| crystal | system | functional | remark | result |
|---|---|---|---|---|
| interstitial O atom in the vicinity of the a-HfO₂/a-SiO₂ interface | 4.0 Å from interface 1 in a-SiO₂, bonded to 2 O for q = +2 and to 3 Hf for q = -2 | HISS | one site in one model; a metastable level in HSE06; the defect moves or rebonds away from this site; its depth differs with its charge; the same calculation in HSE06 missed its lab check | (0/-1) charge transition level above the VBM of amorphous HfO₂ 2.59 eV |
| Al_Hf point defect close to the interface of amorphous HfO₂ on amorphous Al₂O₃ | a-HfO₂ side, 5.5 Å from interface 2, site with 6 O nearest neighbors | TASK | one site in one model; a metastable level in HSE06; the glass itself may hold the carrier; involves a charge at which the stack's own anions bond to each other; the same calculation in HSE06 missed its lab check | (+1/0) charge transition level above the VBM of amorphous HfO₂ 0.35 eV |